Relaxed structures from a DFT study of W on Si's site at the 90° Shockley partial in Si (Fd-3m)

They can include metastable forms and reference structures, such as a clean host or a free molecule. Learned potentials proposed many of the starting structures, and made any amorphous part.

The defect in the dipole's cell (Si575W, net moment 2 μB), relaxed in r2SCAN:
576
Lattice="18.8602 -18.9094 0.0129 21.0645 18.9094 -0.0214 0 0 15.3992" pbc="T T T"
Si 19.643 -16.15 0.019
Si 21.83 -15.347 0.019
Si 15.07 -13.001 0.013
Si 21.739 -12.99 0.014
Si 17.291 -12.204 0.016
Si 23.923 -12.159 0.012
Si 10.549 -9.871 0.015
Si 17.262 -9.839 0.012
Si 23.9 -9.817 0.008
Si 19.488 -9.053 0.011
Si 19.52 -6.692 0.011
Si 26.13 -6.695 0.001
Si 8.26 -5.885 0.009
Si 15.07 -5.898 0.005
Si 21.748 -5.902 0.008
Si 28.343 -5.928 0.023
Si 34.827 -3.657 -0.002
Si 28.389 -3.582 0.031
Si 15.168 -3.532 0.004
Si 21.852 -3.543 0.009
Si 3.682 -2.756 0.02
Si 17.441 -2.757 0.005
Si 24.087 -2.752 0.001
Si 17.736 -0.408 0.013
Si 1.085 0.396 0.031
Si 19.975 0.396 -0.006
Si 20.252 2.746 0.006
Si 34.033 2.69 0.023
Si 7.339 2.791 0.001
Si 13.741 2.894 0.017
Si 22.499 3.544 0.005
Si 36.237 3.544 0.011
Si 15.949 3.604 0.007
Si 16.013 5.94 0.01
Si 22.612 5.902 0.003
Si 29.353 5.853 0.026
Si 31.609 6.636 -0.003
Si 18.224 6.707 0.003
Si 24.856 6.68 0.005
Si 24.89 9.047 0.003
Si 11.643 9.064 -0.009
Si 18.248 9.053 0.006
Si 13.848 9.827 0.024
Si 20.455 9.847 -0.001
Si 27.125 9.831 0.013
Si 20.424 12.202 -0.003
Si 27.102 12.206 0.001
Si 16.029 12.923 -0.005
Si 22.632 12.994 -0.005
Si 22.539 15.353 -0.007
Si 18.116 16.128 -0.007
Si 3.35 -0.397 0.081
Si 7.63 0.428 0.071
Si 29.259 3.459 0.101
Si 13.829 12.16 0.057
Si 30.607 -2.865 0.164
Si 13.347 0.612 0.263
Si 31.167 -0.633 0.688
Si 11.133 0.617 1.255
Si 33.367 -0.623 1.678
Si 11.72 -3.426 1.805
Si 10.576 2.868 1.759
Si 16.334 -16.148 1.947
Si 18.532 -15.344 1.947
Si 18.424 -12.988 1.938
Si 25.024 -12.958 1.923
Si 13.896 -12.258 1.937
Si 20.631 -12.197 1.937
Si 13.893 -9.865 1.929
Si 20.599 -9.841 1.933
Si 27.187 -9.817 1.907
Si 16.132 -9.064 1.939
Si 29.405 -9.093 1.926
Si 9.431 -9.043 1.942
Si 22.807 -9.04 1.935
Si 29.402 -6.774 1.934
Si 16.167 -6.688 1.941
Si 22.836 -6.69 1.932
Si 9.435 -6.638 1.929
Si 18.414 -5.908 1.937
Si 25.052 -5.907 1.926
Si 11.687 -5.825 1.869
Si 25.143 -3.555 1.927
Si 4.835 -3.533 1.949
Si 18.518 -3.545 1.94
Si 33.761 -2.913 1.936
Si 20.769 -2.753 1.931
Si 14.057 -2.702 1.908
Si 21.042 -0.401 1.914
Si 27.614 -0.426 1.883
Si 23.311 0.39 1.866
Si 37.719 0.401 1.921
Si 23.596 2.741 1.925
Si 4.076 2.761 1.934
Si 16.961 2.755 1.937
Si 32.734 3.381 1.928
Si 19.187 3.544 1.933
Si 25.88 3.497 1.928
Si 6.227 3.609 1.905
Si 12.708 3.73 1.921
Si 32.721 5.796 1.919
Si 19.294 5.899 1.929
Si 25.98 5.873 1.921
Si 12.732 6.038 1.931
Si 14.947 6.739 1.934
Si 21.517 6.697 1.928
Si 8.341 6.77 1.862
Si 28.262 9.039 1.941
Si 14.952 9.067 1.946
Si 21.554 9.057 1.927
Si 17.154 9.84 1.932
Si 23.778 9.847 1.925
Si 17.123 12.18 1.934
Si 23.756 12.211 1.924
Si 19.312 12.985 1.924
Si 25.979 13.01 1.926
Si 19.218 15.335 1.919
Si 21.402 16.142 1.918
Si 21.088 18.501 1.929
Si 31.597 -6.016 2.024
Si 27.36 -2.783 1.958
Si 7.059 -2.706 1.956
Si 14.528 -0.374 2.009
Si 4.481 0.415 2.001
Si 16.745 0.4 1.961
Si 30.381 2.649 2.04
Si 28.24 6.643 1.965
Si 31.583 -3.693 2.098
Si 6.794 -0.339 2.107
Si 29.812 0.339 2.315
Si 11.232 -0.342 3.462
Si 34.263 0.334 3.688
Si 9.467 3.685 3.695
Si 26.09 -9.067 3.84
Si 12.776 -9.034 3.846
Si 12.792 -6.633 3.824
Si 24.077 -2.758 3.848
Si 10.659 -2.649 3.753
Si 24.294 -0.404 3.823
Si 36.573 -0.42 3.79
Si 1.108 0.405 3.849
Si 26.513 0.371 3.774
Si 33.986 2.701 3.827
Si 13.68 2.783 3.827
Si 22.507 3.542 3.849
Si 36.211 3.53 3.836
Si 22.622 5.905 3.848
Si 9.449 6.009 3.764
Si 24.869 6.687 3.844
Si 24.907 9.063 3.845
Si 20.415 12.193 3.849
Si 27.145 12.257 3.847
Si 22.621 12.986 3.846
Si 22.522 15.342 3.842
Si 18.113 16.142 3.841
Si 19.652 -16.146 3.872
Si 21.836 -15.341 3.871
Si 15.065 -13.013 3.858
Si 21.735 -12.99 3.862
Si 17.288 -12.215 3.861
Si 23.927 -12.192 3.858
Si 10.547 -9.873 3.862
Si 17.263 -9.85 3.859
Si 23.891 -9.849 3.856
Si 19.488 -9.061 3.858
Si 19.522 -6.701 3.857
Si 26.095 -6.74 3.851
Si 28.31 -6.038 3.855
Si 15.054 -5.872 3.864
Si 21.746 -5.905 3.856
Si 8.323 -5.804 3.864
Si 28.334 -3.73 3.864
Si 34.825 -3.621 3.888
Si 15.127 -3.494 3.869
Si 21.85 -3.55 3.852
Si 8.312 -3.389 3.854
Si 3.657 -2.765 3.865
Si 17.42 -2.744 3.867
Si 3.338 -0.405 3.871
Si 17.72 -0.395 3.922
Si 13.428 0.425 3.901
Si 19.991 0.394 3.873
Si 20.26 2.746 3.857
Si 26.978 2.701 3.873
Si 7.295 2.893 3.856
Si 15.895 3.554 3.856
Si 29.353 5.825 3.913
Si 15.989 5.906 3.859
Si 31.608 6.631 3.852
Si 18.205 6.685 3.853
Si 11.641 6.774 3.852
Si 18.237 9.033 3.852
Si 11.637 9.094 3.859
Si 13.856 9.814 3.88
Si 20.444 9.837 3.852
Si 27.146 9.867 3.856
Si 13.844 12.136 3.914
Si 16.024 12.948 3.866
Si 30.468 -2.869 4.027
Si 29.319 3.425 3.986
Si 7.704 0.603 4.123
Si 29.91 -0.616 4.528
Si 9.907 0.608 5.124
Si 27.695 -0.611 5.522
Si 10.443 2.852 5.628
Si 11.71 -3.436 5.739
Si 33.418 -0.433 5.719
Si 37.702 0.394 5.708
Si 8.356 6.75 5.715
Si 21.107 18.509 5.745
Si 16.301 -16.157 5.787
Si 18.509 -15.357 5.793
Si 18.413 -12.998 5.79
Si 25.023 -12.943 5.796
Si 13.94 -12.209 5.783
Si 20.622 -12.207 5.789
Si 20.588 -9.852 5.786
Si 13.915 -9.833 5.77
Si 27.195 -9.826 5.76
Si 22.796 -9.059 5.78
Si 29.4 -9.063 5.795
Si 9.429 -9.049 5.788
Si 16.15 -9.049 5.781
Si 16.181 -6.682 5.778
Si 22.818 -6.712 5.782
Si 29.398 -6.741 5.803
Si 9.434 -6.647 5.785
Si 31.603 -6 5.845
Si 18.426 -5.906 5.781
Si 25.029 -5.941 5.776
Si 11.681 -5.833 5.763
Si 25.091 -3.606 5.778
Si 4.82 -3.548 5.78
Si 18.532 -3.548 5.779
Si 27.301 -2.894 5.769
Si 20.783 -2.752 5.779
Si 33.708 -2.797 5.786
Si 7.03 -2.709 5.771
Si 14.017 -2.697 5.818
Si 21.063 -0.403 5.79
Si 4.321 0.409 5.822
Si 16.585 0.405 5.845
Si 23.301 0.403 5.771
Si 16.944 2.748 5.784
Si 4.082 2.773 5.783
Si 23.591 2.753 5.778
Si 19.176 3.537 5.775
Si 25.866 3.529 5.776
Si 32.859 3.506 5.786
Si 6.238 3.632 5.801
Si 12.655 3.585 5.755
Si 12.7 5.93 5.763
Si 19.29 5.895 5.776
Si 25.968 5.895 5.777
Si 32.784 5.879 5.774
Si 14.913 6.695 5.785
Si 21.517 6.689 5.772
Si 28.223 6.669 5.805
Si 14.936 9.034 5.801
Si 21.553 9.049 5.773
Si 28.256 9.054 5.784
Si 17.144 9.811 5.778
Si 23.777 9.837 5.771
Si 17.124 12.152 5.776
Si 23.751 12.201 5.768
Si 19.307 12.985 5.772
Si 25.971 12.998 5.769
Si 19.219 15.343 5.768
Si 21.406 16.146 5.768
Si 31.581 -3.677 5.901
Si 6.529 -0.374 5.883
Si 14.263 -0.335 5.947
Si 30.635 2.68 5.885
Si 31.232 0.371 6.175
Si 9.814 -0.373 7.309
Si 26.776 0.334 7.538
Si 10.409 -2.682 7.596
Si 24.453 -0.409 7.639
Si 34.52 0.37 7.606
Si 9.464 3.677 7.588
Si 9.44 6 7.642
Si 19.645 -16.149 7.716
Si 21.832 -15.346 7.718
Si 15.072 -12.998 7.714
Si 21.739 -12.989 7.713
Si 17.293 -12.203 7.716
Si 23.923 -12.159 7.712
Si 10.549 -9.866 7.716
Si 17.262 -9.837 7.712
Si 23.9 -9.817 7.708
Si 12.785 -9.054 7.697
Si 19.488 -9.052 7.711
Si 26.107 -9.035 7.686
Si 12.814 -6.669 7.675
Si 19.52 -6.691 7.711
Si 26.13 -6.695 7.701
Si 8.26 -5.884 7.709
Si 15.07 -5.898 7.705
Si 21.749 -5.901 7.708
Si 28.342 -5.928 7.724
Si 28.388 -3.583 7.731
Si 34.812 -3.638 7.685
Si 8.187 -3.511 7.698
Si 15.168 -3.532 7.704
Si 21.854 -3.542 7.708
Si 3.682 -2.756 7.72
Si 17.441 -2.758 7.704
Si 24.089 -2.752 7.701
Si 17.736 -0.408 7.712
Si 36.729 -0.413 7.665
Si 1.087 0.397 7.729
Si 19.974 0.395 7.693
Si 20.246 2.745 7.701
Si 27.016 2.697 7.661
Si 34.014 2.705 7.717
Si 7.34 2.792 7.702
Si 13.739 2.894 7.717
Si 29.327 3.44 7.727
Si 22.491 3.545 7.696
Si 36.225 3.546 7.705
Si 15.947 3.604 7.707
Si 29.358 5.836 7.715
Si 16.012 5.939 7.71
Si 22.611 5.903 7.701
Si 31.609 6.641 7.698
Si 11.644 6.743 7.684
Si 18.223 6.706 7.702
Si 24.854 6.683 7.7
Si 24.889 9.049 7.7
Si 11.642 9.066 7.692
Si 18.249 9.051 7.704
Si 13.848 9.827 7.726
Si 20.455 9.848 7.698
Si 27.123 9.836 7.708
Si 20.424 12.203 7.696
Si 27.102 12.21 7.698
Si 16.023 12.937 7.689
Si 22.632 12.995 7.694
Si 22.54 15.354 7.692
Si 18.107 16.132 7.69
Si 3.352 -0.397 7.781
Si 7.631 0.429 7.771
Si 13.827 12.161 7.76
Si 30.602 -2.851 7.861
Si 13.347 0.612 7.963
Si 31.138 -0.606 8.365
Si 11.134 0.616 8.955
Si 33.346 -0.613 9.364
Si 11.72 -3.426 9.505
Si 10.576 2.868 9.46
Si 16.334 -16.149 9.637
Si 18.532 -15.344 9.642
Si 18.424 -12.988 9.638
Si 25.025 -12.957 9.623
Si 13.896 -12.258 9.638
Si 20.631 -12.196 9.637
Si 13.892 -9.865 9.63
Si 20.599 -9.84 9.633
Si 27.188 -9.815 9.608
Si 16.132 -9.064 9.639
Si 29.405 -9.09 9.628
Si 9.431 -9.044 9.643
Si 22.807 -9.04 9.635
Si 29.402 -6.769 9.636
Si 16.167 -6.688 9.641
Si 22.837 -6.69 9.633
Si 9.436 -6.639 9.63
Si 18.414 -5.908 9.637
Si 25.052 -5.906 9.626
Si 11.687 -5.825 9.569
Si 25.144 -3.554 9.628
Si 4.835 -3.534 9.648
Si 18.518 -3.545 9.64
Si 33.753 -2.903 9.629
Si 20.769 -2.753 9.63
Si 14.057 -2.702 9.608
Si 21.043 -0.402 9.612
Si 27.614 -0.425 9.584
Si 23.314 0.389 9.562
Si 37.718 0.401 9.613
Si 23.593 2.741 9.606
Si 4.077 2.762 9.634
Si 16.961 2.754 9.636
Si 32.728 3.381 9.633
Si 19.187 3.544 9.632
Si 25.873 3.5 9.588
Si 6.227 3.61 9.605
Si 12.709 3.73 9.622
Si 32.719 5.796 9.621
Si 19.294 5.899 9.628
Si 25.978 5.875 9.614
Si 12.732 6.038 9.631
Si 28.238 6.647 9.645
Si 14.947 6.738 9.635
Si 21.517 6.697 9.626
Si 8.342 6.771 9.562
Si 28.261 9.041 9.63
Si 14.953 9.066 9.646
Si 21.554 9.056 9.625
Si 17.154 9.84 9.627
Si 23.778 9.847 9.624
Si 17.123 12.181 9.623
Si 23.756 12.211 9.622
Si 19.312 12.985 9.621
Si 25.979 13.01 9.625
Si 19.217 15.336 9.613
Si 21.401 16.142 9.615
Si 21.087 18.501 9.625
Si 31.595 -6.006 9.724
Si 27.36 -2.781 9.657
Si 7.059 -2.706 9.656
Si 14.528 -0.374 9.709
Si 4.482 0.415 9.701
Si 16.745 0.4 9.66
Si 30.369 2.657 9.711
Si 31.576 -3.679 9.797
Si 6.794 -0.339 9.807
Si 29.808 0.352 10.022
Si 11.232 -0.342 11.162
Si 34.267 0.323 11.378
Si 9.467 3.685 11.395
Si 26.093 -9.061 11.54
Si 12.774 -9.035 11.547
Si 12.792 -6.635 11.524
Si 24.075 -2.759 11.548
Si 10.659 -2.65 11.453
Si 24.292 -0.406 11.522
Si 36.577 -0.423 11.482
Si 1.107 0.405 11.546
Si 26.509 0.37 11.474
Si 26.923 2.707 11.543
Si 34.001 2.687 11.519
Si 13.682 2.782 11.527
Si 22.512 3.54 11.541
Si 36.22 3.526 11.529
Si 22.623 5.904 11.545
Si 9.449 6.009 11.464
Si 24.87 6.686 11.54
Si 18.238 9.034 11.549
Si 24.908 9.061 11.543
Si 20.415 12.192 11.547
Si 27.146 12.254 11.546
Si 22.621 12.984 11.545
Si 22.522 15.341 11.54
Si 18.118 16.139 11.537
Si 19.65 -16.146 11.569
Si 21.835 -15.34 11.57
Si 15.062 -13.017 11.558
Si 21.736 -12.989 11.562
Si 17.286 -12.217 11.561
Si 23.928 -12.19 11.557
Si 10.546 -9.879 11.563
Si 17.262 -9.851 11.559
Si 23.894 -9.846 11.556
Si 19.487 -9.061 11.558
Si 19.521 -6.702 11.557
Si 26.101 -6.731 11.551
Si 28.316 -6.021 11.558
Si 15.054 -5.872 11.564
Si 21.746 -5.905 11.556
Si 8.323 -5.805 11.564
Si 28.345 -3.708 11.568
Si 21.849 -3.551 11.552
Si 34.833 -3.633 11.57
Si 15.127 -3.495 11.569
Si 8.311 -3.39 11.554
Si 3.657 -2.766 11.564
Si 17.42 -2.744 11.566
Si 3.338 -0.405 11.57
Si 17.721 -0.395 11.621
Si 13.429 0.424 11.601
Si 19.992 0.394 11.571
Si 20.264 2.746 11.553
Si 7.294 2.893 11.557
Si 29.233 3.445 11.613
Si 15.898 3.553 11.557
Si 29.341 5.841 11.597
Si 15.99 5.905 11.559
Si 31.604 6.624 11.554
Si 18.206 6.685 11.552
Si 11.641 6.774 11.552
Si 11.638 9.094 11.559
Si 13.856 9.816 11.578
Si 20.445 9.836 11.551
Si 27.147 9.862 11.552
Si 13.843 12.139 11.61
Si 16.027 12.94 11.557
Si 30.478 -2.833 11.73
Si 7.704 0.603 11.823
Si 29.928 -0.554 12.256
Si 9.907 0.608 12.824
Si 27.703 -0.588 13.23
Si 10.443 2.852 13.327
Si 11.71 -3.437 13.438
Si 33.486 -0.499 13.416
Si 37.702 0.391 13.406
Si 8.356 6.751 13.414
Si 21.107 18.508 13.443
Si 16.302 -16.159 13.486
Si 18.509 -15.358 13.492
Si 18.413 -12.999 13.489
Si 25.023 -12.942 13.496
Si 13.934 -12.214 13.482
Si 20.622 -12.207 13.488
Si 20.589 -9.851 13.486
Si 13.913 -9.837 13.47
Si 27.195 -9.825 13.46
Si 9.428 -9.053 13.488
Si 16.149 -9.051 13.481
Si 22.797 -9.057 13.48
Si 29.4 -9.061 13.494
Si 9.433 -6.65 13.485
Si 16.18 -6.683 13.478
Si 22.82 -6.71 13.482
Si 29.401 -6.738 13.502
Si 31.604 -5.994 13.541
Si 18.425 -5.907 13.48
Si 25.032 -5.936 13.476
Si 11.68 -5.835 13.463
Si 4.819 -3.551 13.48
Si 25.096 -3.599 13.478
Si 18.532 -3.548 13.479
Si 27.306 -2.877 13.471
Si 20.782 -2.752 13.479
Si 33.74 -2.843 13.487
Si 7.028 -2.709 13.47
Si 14.017 -2.697 13.518
Si 21.062 -0.402 13.489
Si 4.32 0.408 13.522
Si 16.586 0.406 13.545
Si 23.3 0.403 13.47
Si 16.949 2.748 13.484
Si 4.08 2.773 13.483
Si 23.586 2.754 13.478
Si 19.183 3.537 13.475
Si 25.855 3.532 13.474
Si 32.875 3.465 13.486
Si 6.236 3.632 13.5
Si 12.656 3.584 13.454
Si 12.701 5.93 13.462
Si 19.292 5.896 13.476
Si 25.965 5.896 13.477
Si 32.777 5.857 13.474
Si 14.913 6.695 13.484
Si 21.519 6.687 13.472
Si 28.221 6.667 13.504
Si 14.936 9.035 13.499
Si 21.554 9.048 13.473
Si 28.254 9.05 13.485
Si 17.146 9.81 13.476
Si 23.779 9.834 13.471
Si 17.126 12.15 13.473
Si 23.751 12.199 13.467
Si 19.309 12.983 13.471
Si 25.972 12.994 13.469
Si 19.222 15.34 13.466
Si 21.408 16.145 13.466
Si 31.589 -3.669 13.595
Si 6.528 -0.374 13.583
Si 14.264 -0.335 13.646
W 30.555 2.647 13.575
Si 31.348 0.325 13.904
Si 9.814 -0.374 15.008
Si 26.764 0.336 15.244
Si 10.409 -2.682 15.295
Si 24.445 -0.41 15.341
Si 34.535 0.356 15.313
Si 9.463 3.677 15.286
Si 9.44 6 15.341
Si 12.784 -9.056 15.396
Si 26.107 -9.035 15.385
Si 12.814 -6.67 15.374
Si 8.186 -3.511 15.398
Si 36.742 -0.417 15.369
Si 26.969 2.697 15.38
Si 11.644 6.742 15.382
